Simulation summary

## Nb4C3N [Fmm2]
r2SCAN+SOC results
computed E<sub>gap</sub>: 0.00 eV

## TaNbAsP [Pmm2]
WC results
computed E<sub>gap</sub>: 0.00 eV

## YLa<sub>2</sub>Al<sub>2</sub> [Cmmm]
HISS results
computed E<sub>gap</sub>: 0.00 eV

## AlBiCl6 [P312]
mBJ results
computed E<sub>gap</sub>: 4.57 eV

## LaPt<sub>2</sub>Al<sub>2</sub>B [P4/mmm]
DFT-HSE06 results
computed E<sub>gap</sub>: 0.00 eV

## Ba<sub>2</sub>Ca<sub>4</sub>SeS<sub>5</sub> [C2/m]
evGW@r2SCAN results
computed E<sub>gap</sub>: 4.34 eV

## ordered SrS<sub>0.25</sub>Se<sub>0.75</sub> [Pmmm]
DFT-HSE06 results
computed E<sub>gap</sub>: 3.14 eV

## Sc<sub>3</sub>SiN [P4/mbm]
DFT (LDA) results
computed E<sub>gap</sub>: 0.00 eV

## RhCu<sub>5</sub> [Cmmm], shear strain of +3.6% between the [100] and [001] directions
DFT-r2SCAN results
computed E<sub>gap</sub>: 0.00 eV

## TiCuAl2 [Fm-3m]
HISS results
computed E<sub>gap</sub>: 0.00 eV

## NiPtF<sub>6</sub> [R-3]
PBEsol+SOC results
computed E<sub>gap</sub>: 0.95 eV

## Al<sub>2</sub>Se<sub>5</sub> [I4/m]
DD-r2SCANH results
computed E<sub>gap</sub>: 2.50 eV

## CdRh2 [Fd-3m]
HSEsol results
computed E<sub>gap</sub>: 0.00 eV

## MgZn2Al3 [Cmmm]
DFT-HSE06 results
computed E<sub>gap</sub>: 0.00 eV

## Ti<sub>2</sub>Ir<sub>3</sub>Al [P4/mmm]
HISS results
computed E<sub>gap</sub>: 0.00 eV

## ZrVBr<sub>6</sub> [P-31m], at 4.5 GPa
PBEsol+SOC results
computed E<sub>gap</sub>: 0.17 eV